Simulation summary

[HSE06 + SOC] HgMgTe2 [I-42d, tetragonal], mobile electrons: S (900 K, doping 1e+18 cm⁻³) = -380 μV/K, S (900 K, doping 1e+19 cm⁻³) = -196 μV/K, S (900 K, doping 1e+20 cm⁻³) = -77 μV/K
[r2SCAN+rVV10] TiO(IO3)2 [Cmc21], at 300 K: frequency at which the normalised accumulated lattice thermal conductivity for 100 nm crystallites reaches 50% = 60 cm^-1, frequency at which the normalised accumulated lattice thermal conductivity for 100 nm crystallites reaches 90% = 389 cm^-1
[r2SCAN+U+rVV10] PdMn2O6 [C2/m, monoclinic], at 300 K: median mean free path of heat carriers = 110 nm, v_median of heat-carrying phonons = 4.6 km s⁻¹, median lifetime of heat-carrying phonons = 24 ps
[r2SCAN meta-GGA] CrGaS3 [C2/c, monoclinic]: phonon cutoff frequency = 416 cm^-1, maximum ωLO(Γ) = 416 cm^-1, mean vibrational frequency = 243 cm^-1, equivalent Debye temperature for the first phonon frequency moment = 466 K, largest phonon DOS gap = 0 cm^-1, zero-point energy correction = 45.2 meV/atom